Mo3S2Se4 (space group P-3m1) by BEEF-vdW (remark: without LO-TO splitting) → top optical phonon 381 cm-1
PtSiS (space group Pca21), at 15 GPa by PBEsol (remark: without LO-TO splitting) → top optical phonon 488 cm-1